DFT results

One impact of a neutral 15 eV Ar atom on Mo(110), with half a layer of O in threefold hollows (2×1) (incident along the normal, on a line that passes 0.97 Å from Mo 0.1 Å below the top and 1.70 Å from Mo at the top, slab at 0 K, depths below the host's highest atom, negative above it) was studied in r2SCAN molecular dynamics (remark: one trajectory, not a mean), where its PE gain (t = 52.7 fs) equals 5.71 eV, its PE gain (t = 67.5 fs) equals 5.72 eV, its PE gain (t = 81 fs) equals 6.68 eV, its PE gain (t = 94.1 fs) equals 6.53 eV, its PE gain (t = 107 fs) equals 6.72 eV and its PE gain (t = 119.9 fs) equals 7.25 eV.
One impact of a neutral 25 eV Ar atom on chlorinated monoclinic HfO2(-111), with 2.3 terminal Cl and 6.9 bridging Cl per nm² (incident along the normal, aimed at a point 0.1 Å from the middle of the widest gap between the top atoms, on a line that passes 0.14 Å from O 0.6 Å below the top and 1.89 Å from Hf 0.1 Å below the top, slab at 0 K, depths below the host's highest atom, negative above it) was studied in r2SCAN molecular dynamics (remark: the total energy wasn't well conserved; one trajectory, not a mean), where its PE gain (t = 39.9 fs) equals 11.61 eV, its PE gain (t = 41.8 fs) equals 12.51 eV, its PE gain (t = 86.1 fs) equals 12.90 eV, its PE gain (t = 158.7 fs) equals 14.08 eV, its PE gain (t = 221.7 fs) equals 11.05 eV and its PE gain (t = 263.7 fs) equals 10.19 eV.
The recoil ejection of Si from the surface of α-cristobalite SiO2(101) with 4.9 × 10¹⁴ F atoms/cm² (single recoil event of 32.23 eV, Si knocked outward at 0° to the surface normal, starting 2.44 Å below the highest atom, 4 Si-O bonds to the substrate, 1.63 nm² supercell at 0 K) was studied in r2SCAN molecular dynamics, where its PE gain (t = 3.71 fs) equals 4.31 eV, its PE gain (t = 7.8 fs) equals 7.22 eV, its PE gain (t = 11.4 fs) equals 9.08 eV, its PE gain (t = 16.03 fs) equals 12.47 eV, its PE gain (t = 21.25 fs) equals 15.40 eV and its PE gain (t = 27.21 fs) equals 18.66 eV.
Within r2SCAN molecular dynamics, the recoil ejection of H from the surface of silicon (100) (clean p(2×2) asymmetric-dimer starting surface, HCl uptake 6.8 nm⁻²) (individual trajectory of hydrogen recoiling perpendicularly outward from 1.87 Å below the slab's highest atom, initial kinetic energy 3.861 eV, 1 H–Si bond to the surface, 0 K, 1.18 nm² cell) is found to have a PE gain (t = 2.1 fs) of 1.20 eV, a PE gain (t = 4.93 fs) of 2.75 eV, a PE gain (t = 9.61 fs) of 3.43 eV, a PE gain (t = 18.1 fs) of 3.57 eV, a PE gain (t = 29.1 fs) of 3.49 eV and a PE gain (t = 40.05 fs) of 3.46 eV.